First-principles data

Formula; Symmetry; Theory; Minimum nearest-neighbour distance for Si [Å]
monoclinic SiSSe; No. 12; r²SCAN+D3(BJ); 2.133